near-interface Zn_Hf in an a-HfO2/a-InGaZnO4 stack, 5.5 Å into the amorphous HfO2 from interface 2, at a site bonded to 7 O by HSE06 hybrid DFT (remark: one site in one model; a metastable level; involves a charge at which the stack's own anions bond to each other; this method missed its lab check) → ε(0/-1) − E_VBM, a-InGaZnO4 2.24 eV, depth of the (0/-1) defect level below the conduction band edge of amorphous InGaZnO4 0.38 eV, ε(0/-1) − E_VBM, a-HfO2 1.86 eV, depth of the (0/-1) defect level below the conduction band edge of amorphous HfO2 3.70 eV
trigonal Ni2Al3 (No. 164), migration of the helium interstitial, in the fastest direction, within the (001) plane, under 1 bar of He, as if the solution stayed dilute and no compound formed by PBEsol + harmonic transition-state theory on rescaled r²SCAN geometries and vibrations (remark: not checked against measurements) → base-10 logarithm of the permeability in atoms per meter per second at 100 °C -36.1, base-10 logarithm of the permeability in atoms per meter per second at 400 °C -12.5, base-10 logarithm of the permeability in atoms per meter per second at 800 °C -1.5
reaction NiCp(NO)* → Ni(NO)* + (Cp)* on Ni/Si-terminated NiSi(111) precovered with 4.3 I per nm², 1.16 nm² cell by RPBE//rev-vdW-DF2 (remark: the layer rearranges into a higher form than its reference, and a lower one may exist; the saddle has no imaginary mode on a rigid slab; DFT didn't follow the whole path; the saddle is mainly another motion than the bond's breaking; further bonds break past the saddle) → activation energy from the adsorbed reactant 1.95 eV
InAlP2 in the P-4m2 structure with 12.5% Zn occupancy of the Al sublattice (1.4×10²¹ cm⁻³), ordered alloy, periodic array of neutral dopants, at the undoped r2SCAN lattice by r2SCAN meta-GGA (remark: not checked against measurements) → average linear lattice strain if the cell were allowed to relax -0.029 %, relative change in lattice parameter c on relaxing the cell 0.043 %, stress-free strain perpendicular to c -0.065 %, dopant lattice expansion coefficient β = (Δa/a)/N -0.21 Å3, calculated energy gap change attributable purely to doping-induced lattice strain -0.005 eV
4H-polytype SiC(0001) with every topmost Si atom bearing one OH, ordered monolayer of the aminosilane C10H16F9NSi (O-H* + R-SiMe2(NMe2) → O-SiMe2R* + HNMe2, R = 1H,1H,2H,2H-perfluorohexyl), 3.05 molecules per nm², 1 per cell by r²SCAN+rVV10 on rev-vdW-DF2 geometries (remark: not checked against measurements; on the hexagonally stacked one of this polytype's two terraces) → reaction energy per molecule relative to the uncoated surface and gas-phase molecules (negative = favorable) -0.67 eV
O-doped AlSb (F-43m, 2.7×10²⁰ cm⁻³, 1.56% of Sb sites substituted), periodic array of neutral dopants, at the undoped r2SCAN+rVV10 lattice, site symmetry 3m, no spin-orbit coupling by TASK on r²SCAN geometries (remark: not checked against measurements) → energy separation of the L valley from the lowest conduction band minimum in the undoped crystal 0.373 eV, Δ(E_L − E_c) of the L conduction valley on doping 0.017 eV, energy of the Γ valley above the CBM (undoped) 0.956 eV, doping shift ΔE_Γ − ΔE_c of the CB valley at Γ relative to the band edge 0.012 eV
non-crystalline Ga2O3, O atom (neighbours Ga at 1.83 Å (which has 4 O), Ga at 1.86 Å (4 O), Ga at 1.96 Å (6 O); 3.93 Å from the defect) at an O vacancy with one H 2.4 Å away (charge -1; as H on metal; the missing O was bonded to 4 Ga; the metals nearest to the vacant site are Ga at 1.2 Å, Ga at 1.5 Å, Ga at 3.2 Å, Ga at 3.4 Å and Ga at 3.4 Å) by LAK ΔSCF on r²SCAN geometries (remark: not checked against measurements; a learned potential made the glass; metals trap two of the electrons; without the cell's charged background, about 0.2 eV higher per unit of positive charge) → O 1s core-level binding energy shift relative to the O average in the defect-free film -0.57 eV
regular Si-O bonding site near the all-amorphous interface of HfO2 on SiO2, 1.3 Å into the amorphous SiO2 from interface 1, total charge 0, reaction: among the atoms of Si-O + NH3, a step that breaks Hf-O, Hf-O, Si-O, Si-N and N-H and forms Si-N and O-H by r2SCAN meta-GGA (remark: one path at one site in one model; may include a change elsewhere in the stack; not checked against measurements) → energy change of the reaction (products minus reactants) 0.47 eV
polar orthorhombic (Pca21) HfO2 with Al on 6.25% of the cation sites and Ta on 6.25% of the cation sites, clamped to the polar phase's (001) plane at 0% biaxial strain, in its own lowest orientation, one quasi-random Hf28Al2Ta2O64 cell by r²SCAN+rVV10 (remark: not checked against measurements) → ΔE vs. polar Pca21 film 0.0 meV per formula unit
diamond (C), substitutional zinc (Zn_C), net spin 3 μB at charge +1 and 2 μB at charge 0 by HISS + one-dimensional multiphonon theory with HSE06 coupling (remark: the spin is unsure; other routes probably dominate; such values missed their lab check badly, and real capture can be far faster) → direct multiphonon hole capture cross-section at room temperature, charge state 0 6.5e-22 cm²
amorphous phase of InGaZnO4 (3 K/ps quench), O atom (neighbours Ga at 1.87 Å (which has 4 O), Zn at 2.09 Å (4 O), In at 2.15 Å (5 O), In at 2.27 Å (6 O); 2.25 Å from the defect) at an O vacancy (charge +2; the missing O was bonded to 2 In, 1 Ga and 1 Zn; nearest metals In at 2.0 Å, Zn at 2.1 Å, Ga at 2.3 Å, In at 2.8 Å and In at 2.8 Å) by r²SCAN with half a core hole (remark: such values missed their lab check; a learned potential made the glass; includes a lasting rearrangement of the glass) → change in oxygen K-edge X-ray absorption onset energy from that of the same atom without the defect 0.42 eV, O K-edge NEXAFS centroid shift referenced to the same atom without the defect -0.11 eV
a-SiO2 with OH coverage of 4.1 nm⁻², C atom (in C2H6NZr; bonded to 3 H and N; one of 2 alike) of the adsorbed product of the step O-H* + (O)2Zr(NMe2)2* → (O)3Zr(NMe2)* + HNMe2 (earlier: Zr(NMe2)4 binds at O-H and loses NMe2 as HNMe2, then the grafted group loses NMe2 as HNMe2 to another O-H), coverage 0.69 per nm² by r²SCAN+rVV10 (remark: one small patch, and a learned potential made the glass; the surface is metastable, as it has a lower form; the product may have lower forms) → shortest C–H bond 1.09 Å, longest C-H bond distance 1.10 Å, internuclear distance of the carbon-nitrogen bond 1.45 Å, vertical offset Δz from the highest non-H atom of the pre-adsorption surface 2.8 Å
a-Ga-Zn-O (cation ratio Ga:Zn = 1:1), Ga atom (bonded to 4 O; 3.25 Å from the defect) at an O vacancy (charge 0; the missing O was bonded to 2 Ga and 1 Zn; nearest metals Ga at 1.2 Å, Ga at 1.6 Å, Zn at 2.1 Å, Zn at 2.8 Å and Ga at 3.2 Å) by LAK on r²SCAN geometries (remark: such values missed their lab check; a learned potential made the glass) → quadrupole interaction constant C_Q of the ⁷¹Ga nucleus 15.4 MHz
amorphous mixed oxide of indium, gallium and zinc in the atomic proportions 5:1:6, Zn atom (bonded to 4 O; 3.32 Å from the defect) at an O vacancy holding one H (charge -1; as H on metal; the missing O was bonded to 2 In and 2 Zn; nearest metals Zn at 2.0 Å, In at 2.0 Å, Zn at 2.2 Å, In at 2.4 Å and Zn at 3.1 Å) by r2SCAN meta-GGA (remark: such values missed their lab check; a learned potential made the glass; it may ionize in a larger cell; metals trap two of the electrons, and in HSE06 such forms are almost never as stable as charge +1) → electric quadrupole interaction constant C_Q(⁶⁷Zn) -10.8 MHz, quadrupolar asymmetry parameter η_Q 0.22
GaAs, vacancy-nitrogen pair (V_As–N_As), net spin 0 μB at charge +3 and 1 μB at charge +2 by HISS (remark: one charge is never the lowest (negative U); this method missed its lab check) → (3+/2+) defect level above the top of the valence band 0.47 eV, (3+/2+) defect level below the bottom of the conduction band 1.25 eV
interstitially incorporated P in amorphous Ni60Nb40, relaxed from the largest voids, mean over sites by PBEsol on r²SCAN geometries (remark: not checked against measurements; a learned potential made the glass) → E_sol vs. bulk P -1.82 eV, saddle-point solution energy of the lowest-barrier hop vs. bulk P -0.72 eV